Simulation summary

Within HSE06-D3(BJ)//r2SCAN+rVV10 with a ωB97M-V cluster correction, the etch step (*Si)2(*SiH)Si• + BCl3(g) → (*Si)2(*SiH)SiCl + BCl2(g) (the dangling bond taking Cl from BCl3) on H-terminated Si(100)-(2×1) (one H per dimer atom) (1.18 nm² cell) (remark: r2SCAN+rVV10 missed its lab check on barriers; semilocal DFT tends to lower or remove radicals' barriers) is found to have an activation barrier (from the adsorbed state) of 1.21 eV, a transition-state energy (relative to the separated reactants) of 0.76 eV, a reverse barrier (from the adsorbed products) of 0.13 eV and an overall barrier (largest rise from any state to a later one, desorption included) of 1.32 eV.

Within rev-vdW-DF2//r2SCAN+rVV10, the etch step *InCl2 + Cl2(g) → *InCl2-Cl + Cl (on 1 As and 1 In), where Cl is shared with In (Cl2 splitting its Cl-Cl bond; once the site has reacted with 2 Cl2) on In0.5Ga0.5As (110) surface, no adsorbates (1.46 nm² cell) (remark: not checked against measurements; a barrierless path may exist; a lower path may exist; a surface atom is also pulled from its site; the alloy is an ordered stand-in; the saddle may be that of another motion) is found to have an activation barrier (from the start of the path) of 0.29 eV, a transition-state energy (relative to the separated reactants) of -0.37 eV and an overall barrier (largest rise from any state to a later one) of 0.29 eV.

The reaction N-H* + ZrCp(NMe2)3 → N-Zr(NMe2)3* + CpH (first ligand exchange) on (0001) surface of β-Si3N4 covered with NH2 (6.0 nm⁻²) and NH (6.0 nm⁻²) (1.50 nm² cell) was studied in r2SCAN+rVV10 (remark: this method missed its lab check on barriers; a higher saddle may lie on the way), where its activation barrier (from the adsorbed state) equals 2.03 eV, its transition-state energy (relative to the separated reactants) equals 1.22 eV, its reverse barrier (from the adsorbed products) equals 0.89 eV and its overall barrier (largest rise from any state to a later one, desorption included) equals 2.03 eV.

The reaction Ti-O + CH3OH → Ti-OCH3 + H-O of one molecule with one Ti-O bond in amorphous TiO2 (at one 1.84 Å bond picked for a low transition state, with the attacked Ti bonded to 6 O, and the leaving O to 2 Ti at an angle of 101° to the bond) was studied in rev-vdW-DF2 on r2SCAN+rVV10 geometries (remark: barely checked against measurements; a learned potential made the glass; other bonds change too; probably about 0.2 eV too low, to judge by coupled cluster on molecules; the search is unsure in glasses with a metal), where its activation barrier (from the molecule's lowest state beside the bond) equals 0.30 eV.